The reaction O-[C2H6ClSi]* + HfCl4 → O-HfCl3* + [C2H6ClSi]Cl at a full inhibitor layer of dichlorodimethylsilane (bound by SiMe2Cl2 + H* → SiC2H6Cl* + HCl; 3.3 per nm²) on amorphous HfO2 surface with an OH density of 6.7 nm⁻² (1.19 nm² supercell, gas pressure 10 Pa) was studied in transition-state theory on optB88-vdW//r²SCAN+rVV10 (remark: not checked against measurements; from a constrained structure, not a true saddle; one patch of a glass that a learned potential made; with estimated vibrations), where its log10 of the net rate per site in s⁻¹, ignoring competing reactions (150 °C) equals -19.7, its log10 of the net rate per site in s⁻¹, ignoring competing reactions (250 °C) equals -16.2 and its log10 of the net rate per site in s⁻¹, ignoring competing reactions (350 °C) equals -13.8.